{"compound": "Ti5FeSb2", "space_group": "I4/mcm", "method": "r2SCAN", "magnetic moment [μ_B/atom]": 0.31}